Simulation summary

intermetallic Ir3Co7 (P3m1) (at 10 gigapascals) was studied in DFT (r2SCAN), where its magnetization M equals 1.35 Bohr magnetons per atom. ScBi2AlO6 (scandium bismuth aluminum oxide) (R3) was studied in SevenNet-l3i5 (machine-learned potential), where its second-order elastic constant C44 equals 50.15 GPa, its Poisson's ratio (Hill) equals 0.339, its longitudinal sound speed in the polycrystalline material equals 5.327 km s⁻¹, its transverse wave speed c_T in a polycrystalline solid equals 2.627 km s⁻¹ and its elastic Debye temperature θ_D equals 369.9 K. Within MACE-MPA-0+D3(BJ) (machine-learned potential), cubic barium zirconium oxide (Pm-3m) (+1% equibiaxial strain in (110)) is found to have an E_strained − E_unstrained of 2.737 meV per atom and an average in-plane normal stress (+ tensile, − compressive) of 2.842 GPa. La3PbVO8 (Cmcm) was studied in DFT (r2SCAN), where its maximum local spin moment equals 0.000 Bohr magnetons. Within PBE+D3(BJ), Cd2SbCl (R3m) is found to have an average DOS within approximately ±0.2 eV of the Fermi level of 0.186 states/eV per atom. NbHfSrBaO6 (Pmmm) was studied in MACE-MPA-0 (machine-learned potential), where its E_f equals -3.19 eV per atom. AlInPSb (R3m) (+2.4% equibiaxial strain in (0001)) was studied in PET-OMat-S (machine-learned potential), where its E_strained − E_unstrained equals 8.471 meV per atom and its average in-plane normal stress (+ tensile, − compressive) equals 2.018 GPa. Within PET-MAD-S 1.6 (machine-learned potential), Al3In3N5P (P3m1) (+0.75% equibiaxial strain in (0001)) is found to have an average volume per atom of 14.5 Å³/atom. Within DFT (r2SCAN), Co2Pt3Si10 (I4/mmm) (at 4.5 GPa) is found to have an average DOS within approximately ±0.4 eV of the Fermi level of 0.156 states/eV per atom. Hf2TiSe4Te2 (P3m1) (+1.6% biaxial strain in the (0001) plane) was studied in r2SCAN+D3(BJ), where its a equals 3.812 Å, its unit-cell edge length c equals 18.96 Å, its density ρ equals 6.794 g/cm3, its average distance from each atom to its closest neighbor equals 2.684 Å, its shortest Ti–neighbor distance in the first coordination shell equals 2.564 Å and its longest center-to-vertex distance in the Ti coordination polyhedron equals 2.818 Å. Within DFT (PBEsol), ScInN2 (scandium indium nitride) (P4/mmm) (ε = +1.5% along [001], all other strain components zero) is found to have an electron band mass of 0.11 m₀. HfZr2O6 (hafnium zirconium oxide) (I4/mmm) was studied in DFT (PBEsol), where its electron band mass equals 0.81 m₀. Within RPBE, chalcopyrite BeGeP2 is found to have an average volume per atom of 18.1 Å³/atom. InHF2 (P4/mmm) (-2.4% equibiaxial strain in (001)) was studied in PBEsol+D3(BJ), where its average volume per atom equals 15.4 Å³/atom. Zr3As (zirconium arsenide) (P63/mmc) was studied in PET-OMAD-S (machine-learned potential), where its E_f equals -0.49 eV per atom. LiAsSe2 (P4/mmm) was studied in DFT (r2SCAN), where its density ρ equals 5.069 g/cm3, its average distance from each atom to its closest neighbor equals 2.644 Å, its a equals 3.854 Å, its unit-cell edge length c equals 5.288 Å and its shortest Li nearest-neighbor distance equals 2.644 Å.